Simulation summary

| formula | symmetry | theory | m_e* [mₑ] |
|---|---|---|---|
| B4N3P | Cm | PBEsol | 0.43 |
| Cd3STe2 | Cm | r²SCAN+rVV10 | 0.10 |
| ZnSiN2 (zinc silicon nitride) | R3m | GLLB-SC | 0.26 |
| CaBi2SnO6 | R-3 | RPBE | 0.59 |